First-principles data

| Compound | Symmetry | Case | Method | Calculated energy gap [eV] |
|---|---|---|---|---|
| TiSnSe4 | C2/m | (100) plane strained biaxially by +2.4%, remaining dimensions unchanged | HSEsol+SOC | 0.0 |
| CoAsO4 | C2/m | P = 6 GPa | GW (G0W0@r2SCAN) | 3.1 |